Simulation summary

HISS gives the (100) surface of SrMg4Ga2 (space group Cmmm) (6.8 Å film) a DOS within ~0.2 eV of E_F of 0.626 states/eV per atom. r²SCAN gives HfMgO5Ti (space group Cmc21) a volume per atom of 12.2 Å³ per atom. HSE predicts that a neutral Cu_In center in Au7CuIn2Sb2 (space group C2/m) (cell size N_atoms = 24) has a DOS within ~0.4 eV of E_F of 0.342 states/eV per atom. GGA-PBEsol gives the (110) surface of HfZn2Ga2 (space group Cmcm) (7.6 Å film) a surface energy σ of 1.62 J/m². r²SCAN predicts that an IrLa3Ni2Sn3(10-10) slab (space group P-62m) (12.8-Å-thick slab) has a DOS within ~0.2 eV of E_F of 0.470 states/eV per atom. rVV10 predicts that Ba substituting for La in LaCu4In (space group F-43m) (1 in 4) (remark: doubtful: it includes the strain energy of another functional's geometry) has a ΔE_sub of 1.34 eV. MS-B86bl gives a NbNiSi(100) slab (space group P4/nmm) (8.8-Å-thick slab) a vacuum work function of 4.21 eV. vdW-DF2 predicts that Au2InNi2 (space group C2/c) has a DOS within ~0.4 eV of E_F of 0.618 states/eV per atom.